Calculated properties

compound & symmetry & method & electronic DOS in a window of about ±0.2 eV centered on the Fermi energy [states/eV per atom] \\
\hline
LaZnSi & No. 47 & OFR2 & 0.620 \\